DFT results

Within r²SCAN, a Si vacancy with added 2 H near the interface of SiO2 on the polar faces of 4H-SiC (in the 4H-SiC, 0.7 Å away from interface 1 with SiO$_2$, Si face (0001)) (remark: one site in one model; shallow levels aren't counted; a broken-symmetry spin state) is found to have a q(E$_F$ = E$_{VBM}$), 4H-SiC of 0.00 e and a lowest-formation-energy charge state at the 4H-SiC conduction band minimum of -2 e.